Simulation summary

crystal; space group; system; theory; formation energy [eV/atom]
TiYBO5; P-1; no spin; r2SCAN; -3.29
CrHo2O2S4; P-1; -; r2SCAN+rVV10; -2.23
bismuth orthovanadate; P21/m; -; r2SCAN; -2.06
V3BaNS4; Pmmn; -; r2SCAN; -1.48
B5C2; P21/c; -; r2SCAN; -0.06
TiP3N6; Pca21; -; r2SCAN+rVV10; -0.83
ScC3N5; P21/c; -; r2SCAN+rVV10; -0.52
zirconium manganese ruthenium oxide (Zr4MnRuO); F-43m; -; r2SCAN; -1.05